We ran HSE06 on r²SCAN+rVV10 geometries on perovskite CaTiO3 with 1 Ti substituting for Ca and 1 Ca vacancy per 8 formula units (lowest arrangement found, stress-free) (remark: not checked against measurements) and found that its energy relative to 0.75 perovskite CaTiO3 + 0.375 rutile TiO2 is 179.5 meV per formula unit.